Task: estimate the DFT-r2SCAN result for tetragonal LaMnNi₂ (P4̄m2).
Answer: formation energy -0.27 eV/atom

Q: What does r²SCAN+rVV10 give for monoclinic CuAsF₅ (P2₁)?
A: The formation energy is -2.09 eV/atom.

Experimentally, MnB (orthorhombic, Pnma) has a formation enthalpy of -75.3 kJ/mol (298.15 K).
Task: estimate the DFT-r2SCAN result for CrB-type MnB.
Answer: formation energy -0.46 eV/atom

Task: estimate the DFT-r2SCAN result for hexagonal Ca₃TeSe₂ (P6₃/mmc).
Answer: formation energy -2.17 eV/atom

Q: What does DFT-r2SCAN give for SrAuSnF7 (P2/m)?
A: The formation energy is -2.77 eV/atom.

Q: What does DFT-r2SCAN give for hexagonal Lu₂Fe₉B (P6/mmm)?
A: The formation energy is -0.10 eV/atom.

Task: estimate the DFT-r2SCAN result for tetragonal LaNbO₃ (P4/mbm).
Answer: formation energy -3.01 eV/atom

Q: What does DFT-r2SCAN give for Ca4P2Se (Pnma)?
A: The formation energy is -1.60 eV/atom.